Simulation summary

1. α-Li2IrO3 (C2/m, No. 12): r2SCAN+rVV10 net moment 0.00 μB per atom
2. Nb3Cr2Ru (P4/mmm, No. 123): r2SCAN with spin–orbit coupling magnetic anisotropy constant 0.092 MJ/m³, magnetic anisotropy energy 0.026 meV per magnetic atom
3. K2CuVCl6 (C2, No. 5): r2SCAN+U+rVV10 shifted to the HSE06 gap direct absorption at 589 nm 16 per μm
4. Ca6ON2F3 (C2/m, No. 12): r2SCAN shifted to the HSE06 gap refractive index at 589 nm (nearly perpendicular to the ab plane) 1.65, refractive index at 589 nm (at 7° from a) 1.98, refractive index at 589 nm (at 3° from b) 2.28
5. MgHfIrIn (P4mm, No. 99): r2SCAN calculated band gap 0.00 eV
6. Fe4Co2GeSi (P-4m2, No. 115): r2SCAN with spin–orbit coupling magnetic anisotropy constant 0.093 MJ/m³, magnetic anisotropy energy 0.0086 meV per magnetic atom, magnetic anisotropy field 0.16 T, magnetic hardness parameter 0.24, bound on the energy product 165 kJ/m³
7. CaGa2As2 (P63/mmc, No. 194): r2SCAN with spin–orbit coupling (remark: The undoped crystal's own electrons and holes change the coefficient by 10 μV/K or more up to 10¹⁸ per cm³ at 600 K and up to 10¹⁹ at 900 K, and the second set's often at heavier doping and lower temperature too. Those values hang on the gap, and on giving electrons and holes the same relaxation time. r2SCAN usually makes a gap too narrow. HSE06 gives these bands a gap of 0.47 eV) undoped Seebeck coefficient (900 K) 2 μV/K
8. V2Fe3Zn (P4/mmm): r2SCAN Neel temperature 1100 K, fastest magnon speed 25 km/s, slowest magnon speed 16 km/s